Computed values

formula; space group; system; functional; remark; result; lab value
PdAsP; Cc; -; LDA; -; "mass density 6.738 g cm⁻³; mean nearest-neighbour (NN) spacing 2.308 Å; a 6.839 Å; b-axis length 5.989 Å; cell parameter along the c axis 5.983 Å; angle β between the conventional lattice vectors a and c 121.3 °"; -
GeBiSbTe4; P21/m; 2D sheet, 2L; rev-vdW-DF2; -; calculated smallest direct gap 0.516 eV; bulk GeBiSbTe4 (trigonal, R-3m): band gap 0.2 eV
VNbO4; I41md; (110) face, 7.0 Å thick; WC; -; magnetization M 0.33 μB/atom; -
Ga2SbBi; I-42d; (110) surface, 8.9 Å film; PET-MAD-S 1.6+D3(BJ) (machine-learned potential); -; specific surface energy 0.60 J m⁻²; -
Sb2STe2; R3m; 2D sheet, 1-layer; LDA; doubtful; ionization potential (IP) 5.97 eV; -
HfO2; -; (010)-oriented slab, roughly 8 angstroms thick; PBEsol; -; ionization potential (IP) 3.72 eV; -
ZrSnS2Se2; P2/m; 2D sheet, 1-layer; PBEsol; -; calculated band-gap energy 0.00 eV; -
SnSi2C3; P3m1; -; r2SCAN0; -; calculated band-gap energy 2.43 eV; -